ordered Ga₀.₅Al₀.₅N (space group F4̄3m, No. 216), (110) facet / r²SCAN / surface energy 2.3 J/m²